DFT results

formula & symmetry & functional & result & lab value \\
\hline
inverse spinel MgFe₂O₄ & P4₁22, #91 & DFT (r2SCAN) & T_Curie 703 K; T_ord (mean field) 1020 K; Weiss temperature θ_W -1100 K; magnon band width 118 meV & MgFe2O4 (spinel, Fd-3m): Curie temperature = 440 °C \\
tetragonal CaCu₂Au₄ & I4/mmm, #139 & DFT (r2SCAN) & zz component of the Au electric-field-gradient tensor in its principal axis system 19.4 ×10²¹ V/m²; (V_xx − V_yy)/V_zz at the Au site 0.24; absolute value of eQV_zz/h at the gold nucleus 257 MHz; highest-frequency Au NQR line 130 MHz & - \\
tetragonal BaSr₄Zn & P4/mmm, #123 & DFT (r2SCAN) & (V_xx − V_yy)/V_zz at the Ba site 0.00; (V_xx − V_yy)/V_zz at the Zn site 0.00 & - \\
tetragonal Cs₂PtI₂Cl₄ & I4/mmm, #139 & r²SCAN+rVV10 shifted to the HSE06 gap & long-wavelength limit of the optical refractive index n_∞ 3.78; 589 nm refractive index 1.52 & - \\
tetragonal PdPt & I4₁/amd, #141 & DFT (r2SCAN) & magnon stiffness constant D 945 meV Å²; exchange stiffness 11 pJ/m & - \\
SrYCuTeS2 & Cmcm & HSE06 + SOC & intrinsic Seebeck coefficient along the c axis at 900 K 42 μV K⁻¹ & - \\
CeAuCd & P-62m & DFT (r2SCAN) & zz component of the Cd electric-field-gradient tensor in its principal axis system -0.82 ×10²¹ V/m²; (V_xx − V_yy)/V_zz at the Cd site 0.49 & - \\
BiClTe on GeBi2Te4 & - & HSE06 with a spin-orbit shift & calculated bandgap of the bottom layer 0.532 eV; calculated bandgap of the top layer 1.337 eV & - \\